First-principles data

AFQMC on cohesion (with the RPA's size correction) gives KMgAs (P4/nmm) a cohesive energy by AFQMC of 2.60 eV per atom and a share of the cohesive energy that comes from correlation of 43.5 %.
GGA-PBEsol predicts that Zr$_3$TiN$_4$ (R$\bar{3}$m) has a net magnetic moment of 0.00 μB per atom.
r2SCAN+rVV10 predicts that the (102) surface of CuBS2 (I-42d) has a surface energy of 0.67 J/m².
r²SCAN gives MgMo$_3$S$_4$ (P$\bar{1}$) a bulk modulus of 93 GPa.
r2SCAN+U with independent particles and HSE06's gap, where absorption reaches 1 per μm gives Mg$_3$NiO$_4$ (Pm$\bar{3}$m) (gap: HSE06, wavelength: 589, thickness: 500) (remark: by direct transitions alone, 0.40 eV above the indirect gap) a photon energy at which absorption reaches 1 per μm of 5.48 eV.
r2SCAN+U gives KCuMg$_3$V$_3$O$_{12}$ (C2/c) a shear modulus of 46 GPa and a Young's modulus of 121 GPa.
r2SCAN+rVV10 gives γ-CuBr (F-43m) a shear modulus of 11 GPa and a Young's modulus of 30 GPa.
r²SCAN gives ZrSnO$_4$ (Cmmm) a calculated band gap of 2.81 eV.
r²SCAN gives the (10$\bar{1}$1) surface of GdNi$_3$ (R$\bar{3}$m) a surface energy of 1.78 J/m².
r²SCAN gives V$_4$SiC$_2$ (Cmcm) a density of 5.59 g/cm³, an energy above competing phases of 54 meV/atom, a cohesive energy of 6.12 eV/atom and a states at Fermi level of 0.53 per eV per atom.
r²SCAN gives SrBiMnFeO6 (R3) a magnetisation with spins free to turn of 0.00 T and a lead of the lowest order, collinear or not, over parallel spins of 4 meV per magnetic atom.
GGA-PBEsol gives the (100) surface of HfZrC (C2/m) a surface energy of 1.71 J/m².
r²SCAN gives the (011) surface of Mn$_3$RhAs$_4$ (P2/m) a surface energy of 0.91 J/m².
r²SCAN predicts that TaNiH$_3$ (Cmcm) has a net magnetic moment of 0.00 μB per atom.
PBEsol+DMFT at 600 K with a fixed double counting gives Sr$_2$CuO$_3$ (Immm) (double counting: fixed, bands: pbesol, kelvin: 600) a magnetic ions' share of the states at the poorer edge of the gap by DMFT, taken as 0 if there is no gap or a wide band sets it of 0.00 %.
r²SCAN gives the (01-18) surface of ScSbTe3 (R3m) a surface energy of 0.31 J/m².
HSE predicts that LaMoO$_3$ (Pnma) has a calculated least direct gap of 2.59 eV, a density of 7.16 g/cm³ and an energy above competing phases of 46 meV/atom.
r²SCAN gives Zr5Co19P12 (P-62m) a net magnetic moment of 0.34 μB per atom.
r²SCAN predicts that β-Sr$_2$SiO$_4$ (P2$_1$/c) has a formation energy of -3.30 eV per atom. In the lab, it shows a formation enthalpy of -2329 kJ/mol, or -3.448 eV/atom (monoclinic).
r²SCAN predicts that the (10$\bar{1}$1) surface of KScSiO$_4$ (P31c) (remark: perhaps lowered by a distortion) has a surface energy of 0.85 J/m².
r2SCAN+U gives Ca$_5$V$_3$O$_{12}$ (Pnma) a formation energy of -3.03 eV per atom.
r²SCAN gives Ca3N2 (Ia-3) (no spin) a formation energy of -0.95 eV per atom. In experiments on Ca3N2 (Ia-3), the formation enthalpy is -103.2 kcal/mol.
r²SCAN gives zinc-blende CuCl a formation energy of -0.55 eV per atom. In the lab, it shows a formation enthalpy of -137.2 kJ/mol.
r²SCAN predicts that Sc7In3N2 (I4/mmm) has a shear modulus of 49 GPa and a Young's modulus of 126 GPa.